Computed values

| Compound | Symmetry | Case | Method | Remark | Energy of substitution [eV] |
|---|---|---|---|---|---|
| GeSi2N4 | No. 6 | aluminum incorporated on the silicon sublattice (site 1 of 4), sublattice concentration 1/12 | PBE+D3(BJ) | doubtful: it includes the strain energy of another functional's geometry | 1.1 |
| intermetallic CsHg2 | No. 227 | potassium incorporated on the cesium sublattice, sublattice concentration 1/8 | r²SCAN | doubtful | 0.0 |
| zinc-blende indium nitride | - | carbon incorporated on the nitrogen sublattice, sublattice concentration 1/16 | SevenNet-l3i5 (machine-learned potential) | - | 2.2 |
| MgZn2O3 | Pmm2 | La substituting for Mg, 1 in 8 | SevenNet-0 (machine-learned potential) | - | -0.3 |